Simulation summary

- gas-phase reaction RuF5 + H2 → RuHF4 + HF: transition-state theory on ωB97M(2)//PBE0-D3(BJ) (remark: not checked against measurements; oxidative addition wasn't searched) log10 of the pseudo-first-order rate coefficient (s⁻¹) at 200 °C under 100 Pa of the co-reactant -1.5, log10 of the pseudo-first-order rate coefficient (s⁻¹) at 300 °C under 100 Pa of the co-reactant -0.5, log10 of the pseudo-first-order rate coefficient (s⁻¹) at 400 °C under 100 Pa of the co-reactant 0.1
- gas-phase reaction TiCp2Me2 + H2 → TiCp2HMe + CH4: transition-state theory on ωB97M(2)//ωB97M-V (remark: not checked against measurements) log10 of the pseudo-first-order rate coefficient (s⁻¹) at 200 °C under 100 Pa of the co-reactant -6.4, log10 of the pseudo-first-order rate coefficient (s⁻¹) at 300 °C under 100 Pa of the co-reactant -4.7, log10 of the pseudo-first-order rate coefficient (s⁻¹) at 400 °C under 100 Pa of the co-reactant -3.6
- gas-phase reaction SiH3(NMe2) + HF → SiH2F(NMe2) + H2: transition-state theory on ωB97M-V//PBE0-D3(BJ) (remark: not checked against measurements; the barrier from the reactants' complex may be much higher) log10 of the pseudo-first-order rate coefficient (s⁻¹) at 200 °C under 100 Pa of the co-reactant -8.6, log10 of the pseudo-first-order rate coefficient (s⁻¹) at 300 °C under 100 Pa of the co-reactant -6.7, log10 of the pseudo-first-order rate coefficient (s⁻¹) at 400 °C under 100 Pa of the co-reactant -5.3
- gas-phase reaction MoCpMe(CO)3 + NH3 → MoMe(NH2)(CO)3 + CpH: transition-state theory on PBE0-D3(BJ) (remark: not checked against measurements; the saddle lies below the separated products; the barrier from the reactants' complex may be much higher) log10 of the pseudo-first-order rate coefficient (s⁻¹) at 200 °C under 100 Pa of the co-reactant -19.2, log10 of the pseudo-first-order rate coefficient (s⁻¹) at 300 °C under 100 Pa of the co-reactant -15.3, log10 of the pseudo-first-order rate coefficient (s⁻¹) at 400 °C under 100 Pa of the co-reactant -12.6
- the gas-phase reaction Y(iPr-fmd)3 + NH3 → Y(NH2)(iPr-fmd)2 + HiPr-fmd, iPr-fmd: N,N'-diisopropylformamidinato: transition-state theory on ωB97M(2)//PBE0-D3(BJ) (remark: not checked against measurements; the saddle lies below the separated products; the barrier from the reactants' complex may be much higher) log10 of the pseudo-first-order rate coefficient (s⁻¹) at 200 °C under 100 Pa of the co-reactant -2.5, log10 of the pseudo-first-order rate coefficient (s⁻¹) at 300 °C under 100 Pa of the co-reactant 0.0, log10 of the pseudo-first-order rate coefficient (s⁻¹) at 400 °C under 100 Pa of the co-reactant 1.8
- gas-phase reaction Te(NMe2)2 + H2O → Te(NMe2)(OH) + HNMe2: transition-state theory on r2SCAN-D4//PBE0-D3(BJ) (remark: not checked against measurements; the barrier from the reactants' complex may be much higher) log10 of the pseudo-first-order rate coefficient (s⁻¹) at 200 °C under 100 Pa of the co-reactant 0.4, log10 of the pseudo-first-order rate coefficient (s⁻¹) at 300 °C under 100 Pa of the co-reactant 0.8, log10 of the pseudo-first-order rate coefficient (s⁻¹) at 400 °C under 100 Pa of the co-reactant 1.1
- gas-phase reaction SiMe(NMe2)3 + HF → SiMeF(NMe2)2 + HNMe2: transition-state theory on CCSD(T)//PBE0-D3(BJ) (remark: not checked against measurements; the barrier from the reactants' complex may be much higher) log10 of the pseudo-first-order rate coefficient (s⁻¹) at 200 °C under 100 Pa of the co-reactant -1.2, log10 of the pseudo-first-order rate coefficient (s⁻¹) at 300 °C under 100 Pa of the co-reactant -0.6, log10 of the pseudo-first-order rate coefficient (s⁻¹) at 400 °C under 100 Pa of the co-reactant -0.2
- gas-phase reaction BF3 + H2S → BF2(SH) + HF: transition-state theory on ωB97M-V//PBE0-D3(BJ) (remark: not checked against measurements; the barrier from the reactants' complex may be much higher) log10 of the pseudo-first-order rate coefficient (s⁻¹) at 200 °C under 100 Pa of the co-reactant -10.6, log10 of the pseudo-first-order rate coefficient (s⁻¹) at 300 °C under 100 Pa of the co-reactant -8.2, log10 of the pseudo-first-order rate coefficient (s⁻¹) at 400 °C under 100 Pa of the co-reactant -6.5
- the gas-phase reaction Rh(Me-amd)(CO)2 + H2 → RhH(CO)2 + HMe-amd, Me-amd: N,N'-dimethylacetamidinato: transition-state theory on r2SCAN-D4//PBE0-D3(BJ) (remark: not checked against measurements; the saddle lies below the separated products; a lower saddle may have been missed; oxidative addition wasn't searched) log10 of the pseudo-first-order rate coefficient (s⁻¹) at 200 °C under 100 Pa of the co-reactant -4.5, log10 of the pseudo-first-order rate coefficient (s⁻¹) at 300 °C under 100 Pa of the co-reactant -2.8, log10 of the pseudo-first-order rate coefficient (s⁻¹) at 400 °C under 100 Pa of the co-reactant -1.8
- gas-phase reaction SnMe4 + NH3 → SnMe3(NH2) + CH4: transition-state theory on ωB97M(2)//PBE0-D3(BJ) (remark: not checked against measurements; the barrier from the reactants' complex may be much higher) log10 of the pseudo-first-order rate coefficient (s⁻¹) at 200 °C under 100 Pa of the co-reactant -16.5, log10 of the pseudo-first-order rate coefficient (s⁻¹) at 300 °C under 100 Pa of the co-reactant -13.0, log10 of the pseudo-first-order rate coefficient (s⁻¹) at 400 °C under 100 Pa of the co-reactant -10.5
- gas-phase reaction TiF4 + H2 → TiHF3 + HF: transition-state theory on CCSD(T)//PBE0-D3(BJ) (remark: not checked against measurements; the saddle lies below the separated products) log10 of the pseudo-first-order rate coefficient (s⁻¹) at 200 °C under 100 Pa of the co-reactant -15.4, log10 of the pseudo-first-order rate coefficient (s⁻¹) at 300 °C under 100 Pa of the co-reactant -11.9, log10 of the pseudo-first-order rate coefficient (s⁻¹) at 400 °C under 100 Pa of the co-reactant -9.4
- gas-phase reaction ZnF2 + H2O → ZnF(OH) + HF: transition-state theory on PBE0-D3(BJ) (remark: not checked against measurements; the saddle lies below the separated products; the reactants first form a complex; the barrier from the reactants' complex may be much higher) log10 of the pseudo-first-order rate coefficient (s⁻¹) at 200 °C under 100 Pa of the co-reactant 4.9, log10 of the pseudo-first-order rate coefficient (s⁻¹) at 300 °C under 100 Pa of the co-reactant 5.2, log10 of the pseudo-first-order rate coefficient (s⁻¹) at 400 °C under 100 Pa of the co-reactant 5.0
- gas-phase reaction La(OtBu)3 + NH3 → La(NH2)(OtBu)2 + tBuOH: transition-state theory on PBE0-D3(BJ) (remark: not checked against measurements; the saddle lies below the separated products; the reactants first form a complex; the barrier from the reactants' complex may be much higher) log10 of the pseudo-first-order rate coefficient (s⁻¹) at 200 °C under 100 Pa of the co-reactant -0.4, log10 of the pseudo-first-order rate coefficient (s⁻¹) at 300 °C under 100 Pa of the co-reactant 1.4, log10 of the pseudo-first-order rate coefficient (s⁻¹) at 400 °C under 100 Pa of the co-reactant 2.7
- gas-phase reaction MoCl4(thf)2 + H2 → MoHCl3(thf)2 + HCl, thf: tetrahydrofuran: transition-state theory on ωB97M(2)//PBE0-D3(BJ) (remark: not checked against measurements; oxidative addition wasn't searched) log10 of the pseudo-first-order rate coefficient (s⁻¹) at 200 °C under 100 Pa of the co-reactant -11.1, log10 of the pseudo-first-order rate coefficient (s⁻¹) at 300 °C under 100 Pa of the co-reactant -8.4, log10 of the pseudo-first-order rate coefficient (s⁻¹) at 400 °C under 100 Pa of the co-reactant -6.6
- gas-phase reaction Mo(NtBu)2(Me-amd)2 + NH3 → Mo(NtBu)2(NH2)(Me-amd) + HMe-amd, Me-amd: N,N'-dimethylacetamidinato: transition-state theory on PBE0-D3(BJ)//ωB97M-V (remark: not checked against measurements; the saddle lies below the separated products; the barrier from the reactants' complex may be much higher) log10 of the pseudo-first-order rate coefficient (s⁻¹) at 200 °C under 100 Pa of the co-reactant -1.2, log10 of the pseudo-first-order rate coefficient (s⁻¹) at 300 °C under 100 Pa of the co-reactant -0.8, log10 of the pseudo-first-order rate coefficient (s⁻¹) at 400 °C under 100 Pa of the co-reactant -0.5
- gas-phase reaction Pd(hfac)2 + H2 → PdH(hfac) + Hhfac, hfac: hexafluoroacetylacetonato: transition-state theory on ωB97M(2)//ωB97M-V (remark: not checked against measurements; the saddle lies below the separated products; oxidative addition wasn't searched) log10 of the pseudo-first-order rate coefficient (s⁻¹) at 200 °C under 100 Pa of the co-reactant -6.1, log10 of the pseudo-first-order rate coefficient (s⁻¹) at 300 °C under 100 Pa of the co-reactant -4.2, log10 of the pseudo-first-order rate coefficient (s⁻¹) at 400 °C under 100 Pa of the co-reactant -2.8